Calculated properties

MgO (space group Fm-3m), F on O's site next to N on O's site, charge +1, spin 1/2, about C2 symmetry, nucleus: O with 6 Mg at 2.08 to 2.14 Å, 2.96 Å from the atom with the most spin, mean of 2 alike by HSE -> Fermi contact hyperfine coupling a_iso of ¹⁷O -0.70 MHz, anisotropic ¹⁷O hyperfine coupling constant b (A∥ = a + 2b) -1.63 MHz, e²qQ/h for ¹⁷O 0.37 MHz, η_EFG 0.65, net unpaired spin inside the atomic Voronoi polyhedron 0.007 electrons, p contribution to the site's PAW-sphere spin magnetisation 0.006 electrons
alpha-Al2O3 (space group R-3c), interstitial Ru, charge +1, spin 1/2, about Ci symmetry, nucleus: O with 4 Al at 1.86 to 2.06 Å and 1 Ru at 2.23 Å, 2.23 Å from the atom with the most spin, mean of 2 alike by r2SCAN on HSE06 geometries (remark: in a test radical the isotropic part was over 25% off the all-electron value) -> Fermi contact hyperfine coupling a_iso of ¹⁷O -110 MHz, anisotropic ¹⁷O hyperfine coupling constant b (A∥ = a + 2b) -17.2 MHz
HfZrO4 (space group Pc, #7), Y incorporated on the Zr sublattice neighboring F incorporated on the O sublattice, polar orthorhombic phase, Hf and Zr in alternate (001) planes, charge -1, spin 1/2, on the O site with 1 Hf and 2 Zr at a mean 2.11 Å, about C1 symmetry, nucleus: O with 2 Hf at 2.14 to 2.18 Å and 2 Zr at 2.14 to 2.18 Å, 2.18 Å from the atom with the most spin by r2SCAN on HSE06 geometries (remark: this charge is never the stable one; in a test radical the isotropic part was over 25% off the all-electron value) -> Fermi contact hyperfine coupling a_iso of ¹⁷O -6.81 MHz, anisotropic ¹⁷O hyperfine coupling constant b (A∥ = a + 2b) -6.34 MHz
monoclinic ZrO2, Nb incorporated on the Zr sublattice neighboring N incorporated on the O sublattice, charge +1, spin 1/2, on the O site with 3 Zr at a mean 2.09 Å, about C1 symmetry, nucleus: O with 3 Zr at 2.19 to 2.28 Å and 1 Nb at 2.23 Å, 2.85 Å from the atom with the most spin by PBEsol on HSE06 geometries (remark: this charge is never the stable one) -> Fermi contact hyperfine coupling a_iso of ¹⁷O -6.55 MHz, anisotropic ¹⁷O hyperfine coupling constant b (A∥ = a + 2b) -4.53 MHz, e²qQ/h for ¹⁷O -1.72 MHz, net unpaired spin inside the atomic Voronoi polyhedron 0.029 electrons
ZrSiO4 (space group I41/amd), Y on Zr's site, charge +1, spin 1, about C1 symmetry, nucleus: O with 1 Si at 1.66 Å and 2 Zr at 2.22 to 2.29 Å, 6.87 Å from the atom with the most spin by PBEsol on HSE06 geometries -> Fermi contact hyperfine coupling a_iso of ¹⁷O -14.4 MHz, anisotropic ¹⁷O hyperfine coupling constant b (A∥ = a + 2b) -22.5 MHz, net unpaired spin inside the atomic Voronoi polyhedron 0.285 electrons
rutile GeO2 (space group P4_2/mnm, #136), Cu incorporated on the Ge sublattice, charge +1, spin 2, about C2v symmetry, nucleus: O with 3 Ge at 1.87 to 1.90 Å, 4.34 Å from the atom with the most spin, mean of 2 alike by HSE -> Fermi contact hyperfine coupling a_iso of ¹⁷O -1.63 MHz, anisotropic ¹⁷O hyperfine coupling constant b (A∥ = a + 2b) -0.84 MHz, e²qQ/h for ¹⁷O 8.15 MHz, η_EFG 0.12, net unpaired spin inside the atomic Voronoi polyhedron 0.017 electrons, Ns↑ − Ns↓ in the atom's PAW sphere 0.001 electrons
monoclinic HfO2 (space group P21/c), Sn on Hf's site next to Ti on Hf's site, charge -1, spin 1/2, about C1 symmetry, nucleus: O with 1 Ti at 2.02 Å and 2 Hf at 2.03 to 2.09 Å, 2.02 Å from the atom with the most spin by PBEsol on HSE06 geometries -> Fermi contact hyperfine coupling a_iso of ¹⁷O 4.28 MHz, anisotropic ¹⁷O hyperfine coupling constant b (A∥ = a + 2b) -1.91 MHz, e²qQ/h for ¹⁷O -1.10 MHz, net unpaired spin inside the atomic Voronoi polyhedron 0.009 electrons
rutile TiO2 (space group P4_2/mnm, #136), Mn incorporated on the Ti sublattice, charge -1, spin 2, about D2h symmetry, nucleus: O with 3 Ti at 1.95 Å, 4.55 Å from the atom with the most spin, mean of 2 alike by PBEsol on HSE06 geometries -> Fermi contact hyperfine coupling a_iso of ¹⁷O -0.21 MHz, anisotropic ¹⁷O hyperfine coupling constant b (A∥ = a + 2b) -0.23 MHz, e²qQ/h for ¹⁷O 0.79 MHz, net unpaired spin inside the atomic Voronoi polyhedron 0.005 electrons
hexagonal La2O3, Sr incorporated on the La sublattice neighboring F incorporated on the O sublattice, charge +1, spin 1/2, on the O site with 6 La at a mean 2.73 Å, about C1 symmetry, nucleus: O with 5 La at 2.79 to 2.83 Å, 1 Sr at 2.83 Å and 6 O at 2.98 to 3.19 Å, with the most spin by r2SCAN on HSE06 geometries (remark: a lower, rearranged state exists; in a test radical the isotropic part was over 25% off the all-electron value) -> Fermi contact hyperfine coupling a_iso of ¹⁷O -74.2 MHz, anisotropic ¹⁷O hyperfine coupling constant b (A∥ = a + 2b) -101 MHz
HfSiO4 (space group I4_1/amd, #141), P incorporated on the Si sublattice neighboring N incorporated on the O sublattice, charge -1, spin 1/2, about C1 symmetry, nucleus: O with 1 Si at 1.61 Å and 2 Hf at 2.17 to 2.18 Å, 2.17 Å from the atom with the most spin by PBEsol on HSE06 geometries (remark: this charge is never the stable one; not a gapped ground state in this method) -> Fermi contact hyperfine coupling a_iso of ¹⁷O 5.64 MHz, anisotropic ¹⁷O hyperfine coupling constant b (A∥ = a + 2b) -0.62 MHz, net unpaired spin inside the atomic Voronoi polyhedron 0.026 electrons
bixbyite In2O3 (space group Ia-3), Mg on In's site next to Zr on In's site, charge +1, spin 1/2, on the In site with 6 O at a mean 2.18 Å and the In site with 6 O at a mean 2.19 Å, about C1 symmetry, nucleus: O with 4 In at 2.13 to 2.32 Å, 2.66 Å from the atom with the most spin by HSE -> Fermi contact hyperfine coupling a_iso of ¹⁷O -16.4 MHz, anisotropic ¹⁷O hyperfine coupling constant b (A∥ = a + 2b) -20.0 MHz, e²qQ/h for ¹⁷O -1.78 MHz, η_EFG 0.44, net unpaired spin inside the atomic Voronoi polyhedron 0.114 electrons, Ns↑ − Ns↓ in the atom's PAW sphere 0.003 electrons
wurtzite ZnO (space group P6_3mc, #186), O vacancy defect neighboring Ag incorporated on the Zn sublattice, charge 0, spin 1/2, about Cs symmetry, nucleus: O with 4 Zn at 1.94 to 2.01 Å, 4.06 Å from the atom with the most spin, mean of 2 alike by DD-PBE0 on HSE06 geometries (remark: this charge is never the stable one) -> Fermi contact hyperfine coupling a_iso of ¹⁷O -13.4 MHz, anisotropic ¹⁷O hyperfine coupling constant b (A∥ = a + 2b) -4.41 MHz, e²qQ/h for ¹⁷O -0.81 MHz, net unpaired spin inside the atomic Voronoi polyhedron 0.027 electrons
tetragonal SrTiO3, Mn incorporated on the Ti sublattice, charge 0, spin 3/2, about C1 symmetry, nucleus: O with 1 Mn at 1.86 Å, 1 Ti at 2.07 Å and 4 Sr at 2.68 to 2.76 Å, 1.86 Å from the atom with the most spin, mean of 2 alike by HSE (remark: some of the distortion may be the host's own; its structure isn't quite that of the measured centre) -> Fermi contact hyperfine coupling a_iso of ¹⁷O 0.07 MHz, anisotropic ¹⁷O hyperfine coupling constant b (A∥ = a + 2b) 4.47 MHz, e²qQ/h for ¹⁷O -5.29 MHz, η_EFG 0.01, net unpaired spin inside the atomic Voronoi polyhedron 0.023 electrons, p contribution to the site's PAW-sphere spin magnetisation 0.007 electrons
α-quartz SiO2, interstitial Li neighboring Al incorporated on the Si sublattice, charge +1, spin 1/2, about C1 symmetry, nucleus: O with 2 Si at 1.59 to 1.64 Å, 2.58 Å from the atom with the most spin by HSE (remark: HSE06, which gave the structure, may spread the hole too far) -> Fermi contact hyperfine coupling a_iso of ¹⁷O -1.85 MHz, anisotropic ¹⁷O hyperfine coupling constant b (A∥ = a + 2b) -8.13 MHz, e²qQ/h for ¹⁷O -5.16 MHz, η_EFG 0.28, net unpaired spin inside the atomic Voronoi polyhedron 0.043 electrons, Ns↑ − Ns↓ in the atom's PAW sphere 0.001 electrons
monoclinic Ga2O3, Li incorporated on the Ga sublattice neighboring Cl incorporated on the O sublattice, charge 0, spin 1/2, on the Ga site with 4 O at a mean 1.84 Å and the O site with 3 Ga at a mean 1.91 Å, about C1 symmetry, nucleus: O with 3 Ga at 1.86 to 2.02 Å, 2.45 Å from the atom with the most spin by PBEsol on HSE06 geometries -> Fermi contact hyperfine coupling a_iso of ¹⁷O -27.2 MHz, anisotropic ¹⁷O hyperfine coupling constant b (A∥ = a + 2b) -32.5 MHz, e²qQ/h for ¹⁷O 2.17 MHz, net unpaired spin inside the atomic Voronoi polyhedron 0.202 electrons
cubic Y2O3 (space group Ia-3, #206), Cu incorporated on the Y sublattice, charge +2, spin 1, on the Y site with 6 O at a mean 2.28 Å, about C1 symmetry, nucleus: O with 1 Cu at 1.88 Å and 3 Y at 2.29 to 2.40 Å, 3.05 Å from the atom with the most spin by r2SCAN on HSE06 geometries (remark: a lower, rearranged state exists; in a test radical the isotropic part was over 25% off the all-electron value) -> Fermi contact hyperfine coupling a_iso of ¹⁷O -1.67 MHz, anisotropic ¹⁷O hyperfine coupling constant b (A∥ = a + 2b) -2.58 MHz